Computed values

LaCeTiO5 (#11) was studied in r2SCAN, where its bulk modulus equals 118 GPa.
Within r2SCAN+rVV10, LiAg7Hg3Sn4TcTe8Se8 (#1) is found to have a bulk modulus of 35 GPa.
Within r2SCAN, Li13W15N28 (R3) is found to have a bulk modulus of 198 GPa.
BiIn2O3F3 (#18) was studied in r2SCAN+rVV10, where its bulk modulus equals 106 GPa.
Pr4NiSb4 (P-43m) was studied in r2SCAN, where its bulk modulus equals 64 GPa.
Within r2SCAN, Ru4Pt3 (#139) is found to have a bulk modulus of 302 GPa.
FeNi12OsZn2 (#123) was studied in r2SCAN, where its bulk modulus equals 210 GPa.
MgNi3In2 (#164) was studied in r2SCAN, where its bulk modulus equals 125 GPa.
thallium molybdate (Tl2MoO4) (#5) was studied in r2SCAN+rVV10, where its bulk modulus equals 29 GPa.
Within r2SCAN, In3GaO6 (#33) is found to have a bulk modulus of 152 GPa.
Within r2SCAN, GaP2O2N3 (Pbam) is found to have a bulk modulus of 220 GPa.
Within r2SCAN+rVV10, TlRhO2(OH)2 (#6) is found to have a bulk modulus of 111 GPa.
In2Te (#164) was studied in r2SCAN+rVV10, where its bulk modulus equals 32 GPa.
Within r2SCAN+rVV10, Li2MgSnSe4 (#4) is found to have a bulk modulus of 34 GPa.
Within r2SCAN, Cu2CdO4 (#88) is found to have a bulk modulus of 149 GPa.
Within r2SCAN, Ba7MgIr8F48 (#2) is found to have a bulk modulus of 37 GPa.
Within r2SCAN+rVV10, Ag3AuSe2 (#214) is found to have a bulk modulus of 64 GPa.
ZrPdAgAu (#31) was studied in r2SCAN, where its bulk modulus equals 150 GPa.
Ca2Pd6B (#225) was studied in PBEsol, where its bulk modulus equals 134 GPa.
Within r2SCAN, V2AsSe (#187) is found to have a bulk modulus of 90 GPa.
Within r2SCAN+U, ilmenite-type cobalt titanate is found to have a bulk modulus of 194 GPa.
LaSn (#63) was studied in r2SCAN, where its bulk modulus equals 59 GPa.
Within r2SCAN+rVV10, La2ThHfO7 (#63) is found to have a bulk modulus of 172 GPa.
Within r2SCAN+rVV10, Ti4Sb2Se3S8 (#2) is found to have a bulk modulus of 27 GPa.